Calculated properties

crystal & symmetry & case & method & remark & result \\
\hline
La3GeSe2 & Immm & - & DFT-PBEsol & - & electronic density of states near the Fermi level (within about 0.4 eV) 0.386 states/eV per atom \\
Sn3Si5 & P3m1, No. 156 & - & PET-MAD-S 1.6 (machine-learned potential) & - & arithmetic mean of the Voigt and Reuss shear moduli 30.49 GPa; E_Hill 78.76 GPa; C11 103.7 GPa; C12 40.61 GPa; C13 35.51 GPa; C33 139.1 GPa \\
Zn6Se5Te & Cm, No. 8 & neutral vacant Se site (VSe) (site 1 of 5), 36-atom supercell, elemental reference states & DFT-HSE06 & doubtful: it includes the strain energy of another functional's geometry & defect formation energy 3.7 eV \\
cubic BaMoO3 & - & - & r²SCAN+D3(BJ) & - & electronic density of states near the Fermi level (within about 0.4 eV) 0.379 states/eV per atom \\
AuAsTe (100) surface & C2/m, No. 12 & 5.9 Å slab & DFT-r2SCAN & doubtful & electronic density of states near the Fermi level (within about 0.2 eV) 0.383 states/eV per atom \\
In2GaP2Sb & Imm2, No. 44 & - & DFT-r2SCAN & - & harmonic average of the effective mass of holes over crystal directions 0.121 m0 \\
V3CrMn & C2/c, No. 15 & Re incorporated on the Mn sublattice (Re_Mn), substituted fraction x = 1/6 & DFT-PBEsol & - & energy of substitution 0.0 eV \\
HfZr5GaBi2 & Amm2, No. 38 & - & MS1 & - & V/N 22 Å3/atom \\
Sr3RhN3 & P63/m & (0001) surface, 13.1 Å film & DFT-PBEsol & - & γ_surf 0.7 J/m2 \\
Al6Ge5 & R-3c, No. 167 & - & DFT-HSE06 & - & theoretical largest spacing between adjacent energy levels near the Fermi level 0.834 eV; theoretical ε(lowest unoccupied) − ε(highest occupied) 0.834 eV \\
MnGa2O4 & C2/m & (110) surface, 8.6 Å film & PET-OMat-S (machine-learned potential) & not the ground state & γ_surf 0.8 J/m2 \\
Co2Te2ClBr & Pmm2, No. 25 & - & BEEF-vdW & doubtful & electronic density of states near the Fermi level (within about 0.4 eV) 0.768 states/eV per atom \\